P-4m2 AlInAs2(100) [zincblende (110)] on Fd-3m MgSc2S4(110) by r2SCAN+rVV10 with HSE06 band edges -> VBO (film − the substrate) 1.06 eV, CBO (film − the substrate) -0.152 eV
P-3m1 magnesium bromide (0001)/R-3m RbLaSe2(10-14) heterostructure, lattice match 2 by r2SCAN+rVV10 with HSE06 band edges -> VBO (film − the substrate) -3.06 eV, CBO (film − the substrate) -0.467 eV